Calculated properties

NbAl3 (space group I4/mmm), D022 structure, in tension along [111], other stresses relaxed
functional: DFT-r2SCAN
minimum eigenvalue of the acoustic tensor at 10% tensile strain: 43.6 GPa
minimum eigenvalue of the acoustic tensor at 12.5% tensile strain: 33.8 GPa

AlAs (space group #216), under (110)[001] shear, all other stress components relaxed
functional: DFT-r2SCAN
stiffness of the softest long-wavelength acoustic mode at a shear strain of 28%: 1.6 GPa

Ga2O3 (space group #167), corundum phase, relaxed shear deformation on the (0001) plane in the [1-100] direction
functional: DFT-r2SCAN
stiffness of the softest long-wavelength acoustic mode at a shear strain of 15.8%: 20.7 GPa

WSi2 (space group #139), C11b phase, under uniaxial tensile stress along [111]
functional: DFT-r2SCAN
remark: past the first instability in r2SCAN
minimum eigenvalue of the acoustic tensor at 12.5% tensile strain: 74.8 GPa
minimum eigenvalue of the acoustic tensor at 15% tensile strain: 39.5 GPa